DFT results

r2SCAN meta-GGA run on Ga4C (space group R-3m), -1% biaxial strain in the (0001) plane finished: calculated band gap = 0.00 eV
BLYP run on AlFeBi2S6 (space group R3) (remark: doubtful: so small a gap may close between the k-points) finished: calculated band gap = 0.02 eV
PBE0@PBE run on Zr2Pb4Sb2O13 (space group Imm2), -3.6% uniaxial strain along [100], other dimensions held finished: calculated band gap = 3.17 eV
DFT (PBE) run on antimony trisulfide, 2D sheet, +1.6% biaxial strain in its plane finished: calculated band gap = 1.18 eV